Simulation summary

TiMgSiO5 (space group P1, triclinic), Bi substituting for Mg (site 2 of 2), 1 in 4 / LC-ωPBE / computed energy of the lowest unoccupied state relative to the highest occupied state: 6.328 eV / net spin magnetisation per cell: 1 μB / max. atomic spin moment ms: 0.880 μB
CoNbB2 (space group Pnma, orthorhombic), (010) facet, 6.3 Å film / PBEsol / surface energy γ: 3.60 J m⁻²
BaO8Cl2 (space group Fddd, orthorhombic), neutral H in an interstitial position, 44-atom cell / HSE06 / computed largest eigenvalue gap in the neighborhood of the Fermi level: 4.223 eV / computed energy of the lowest unoccupied state relative to the highest occupied state: 2.762 eV / net spin magnetisation per cell: 1 μB / max. atomic spin moment ms: 0.259 μB
scheelite calcium wolframate / HSE06 / computed minimum direct energy gap: 5.827 eV